| Formula | Space group | Theory | Theoretical smallest direct gap [eV] |
|---|---|---|---|
| Pb2HfTiO6 | Pmm2 | HSE06 | 3.691 |